Computed values

r2SCAN run on Cu2CdSnO4 (P-3m1), -0.8% biaxial strain in the (11-20) plane finished: lattice constant a = 3.397 Å, lattice constant c = 11.45 Å, density = 6.073 g/cm³, mean distance to the nearest neighbour = 1.898 Å, shortest distance from Sn to its first shell of neighbours = 2.188 Å, longest distance from Sn to its first shell of neighbours = 2.204 Å
PBE run on Ti4O5 (I4/m), at 6 GPa finished: density of states within about 0.2 eV of the Fermi level = 0.429 states/eV per atom
PET-OMat-S (machine-learned potential) run on Mo₃RuPd₂Si₃ (P3m1, no. 156) finished: formation energy = 0.06 eV per atom
LDA run on Ti₂S₃O (Amm2, no. 38) finished: volume = 15.7 Å³ per atom
r2SCAN run on CaCu₂O₂ (I4₁/amd, no. 141), uniaxially strained by +1.6% along [110] finished: energy relative to the unstrained cell = 0.569 meV/atom, uniaxial stress, positive in tension = 1.035 GPa
PBEsol run on ordered Hf₀.₅Ti₀.₅N (P4/mmm, no. 123) finished: density of states within about 0.2 eV of the Fermi level = 0.417 states/eV per atom, mean Fermi velocity = 7.247 10⁵ m/s
HSE06@PBE run on ordered SnSe₁.₂₅S₀.₇₅ (Cm, no. 8) finished: calculated band gap = 1.08 eV
MACE-MPA-0 (machine-learned potential) run on rock-salt NaI, uniaxially strained by -1.5% along [111] finished: lowest optical phonon at the zone centre (negative if imaginary) = 99.04 cm⁻¹
GLLB-SC run on SrPbTi₂O₆ (I4̄2m, no. 121) finished: calculated smallest direct gap = 3.495 eV
r2SCAN run on ordered Cd₀.₅Zn₀.₅O (P3m1, no. 156), biaxially strained by +1.5% in the (0001) plane finished: calculated band gap = 0.38 eV
PBEsol run on CrMn₂Ni₃P₃ (Amm2, no. 38) finished: formation energy = -0.60 eV per atom
AM05 run on ordered Hf₀.₇₅Ti₀.₂₅C (Cmmm, no. 65) finished: formation energy = -0.93 eV per atom
PBE run on Bi₂Te₂Se, nanosheet, strained +2% along both in-plane axes finished: mean distance to the nearest neighbour = 3.064 Å, height between the outermost atoms = 7.278 Å, shortest distance from Bi to its first shell of neighbours = 2.926 Å, longest distance from Bi to its first shell of neighbours = 3.295 Å
LDA run on MoTe₂, nanosheet finished: electron affinity = 3.90 eV
PBE run on ordered Hf₀.₂₅Zr₀.₂₅Ti₀.₅O₂ (Pm, no. 6), biaxially strained by +1% in the (001) plane finished: longest distance from O to its first shell of neighbours = 2.167 Å, strain normal to the (001) plane = -1.171 %
PBEsol run on YGaAl2N4 (P3m1) finished: electron effective mass = 0.23 electron masses
PBEsol run on WRe2S3Se3, sheet, +1% biaxial strain in its plane (remark: doubtful) finished: ionization energy = 4.54 eV
PET-OMat-S (machine-learned potential) run on In₂Al₅P₂Sb₅ (Cm, no. 8) finished: shear modulus (Hill average) = 27.87 GPa, Young's modulus (Hill average) = 70.58 GPa
PBEsol run on Zr7NbN8 (C2/m) finished: volume = 11.6 Å³ per atom
BLYP run on FeCo₃ (Cmmm, no. 65), uniaxially strained by +2.25% along [001] finished: volume = 11.7 Å³ per atom
PBE run on ordered Sc₀.₅In₀.₅N (Cm, no. 8), [001]–[010] shear strain: +1.2% finished: energy relative to the unstrained cell = 0.269 meV/atom, shear stress = 0.474 GPa
revPBE run on ordered In₀.₅Al₀.₅As₀.₅Sb₀.₅ (P3m1, no. 156) finished: volume = 30.5 Å³ per atom
PBE run on Ni₃Cu (Cmmm, no. 65) finished: density of states within about 0.2 eV of the Fermi level = 1.278 states/eV per atom, mean Fermi velocity = 2.364 10⁵ m/s, spin polarisation near the Fermi level = -64.15 %, largest spin moment on one atom = 0.524 μB
optB88-vdW run on PdCoSi4 (R-3m), at 1.5 GPa finished: density of states within about 0.2 eV of the Fermi level = 0.196 states/eV per atom